Q: What does SCAN0 give for SrBrCl (F-43m, #216) (remark: doubtful: it includes the strain energy of another functional's geometry)?
A: The enthalpy of mixing ΔH_mix from the Fm-3m end members SrCl2 and SrBr2 is 16.89 meV atom⁻¹.